Q: What does DFT (PBEsol) give for a Rh substitutional on Co in GaCoSc₂ in No. 123 (site fraction 1/8)?
A: The substitution energy E_sub is -1.1 eV.

Q: What does r2SCAN meta-GGA give for a Sc substitutional on Y (8-fold site) in Y₅Ge₃ in No. 193 (site fraction 1/20)?
A: The substitution energy E_sub is 0.1 eV.

Task: estimate the r²SCAN+D3(BJ) result for a Ca substitutional on Cd in hexagonal cadmium sulfide (site fraction 1/18).
Answer: substitution energy E_sub -2.6 eV

Q: What does DFT-LDA give for a Sc substitutional on Sn in kesterite CZTS (site fraction 1/4) (remark: doubtful: it includes the strain energy of another functional's geometry)?
A: The substitution energy E_sub is -2.7 eV.

Task: estimate the DFT (PBEsol) result for Ga substituting for Si in IrPtSi4 in Fddd (1 in 16).
Answer: substitution energy E_sub 0.1 eV

Q: What does DFT (PBEsol) give for a Ti substitutional on Nb (next to 8 Mo and 6 Nb) in Mo₅Nb₄ in No. 164 (site fraction 1/16)?
A: The substitution energy E_sub is -0.1 eV.

Task: estimate the r2SCAN meta-GGA result for a Pd substitutional on Ni in In₅CuNi₆ in No. 187 (site fraction 1/18).
Answer: substitution energy E_sub -0.5 eV

Q: What does r2SCAN meta-GGA give for a vanadium substitutional on Cu (site 2 of 2) in kesterite-type ZnCu₂GeTe₄ (site fraction 1/8)?
A: The substitution energy E_sub is 0.6 eV.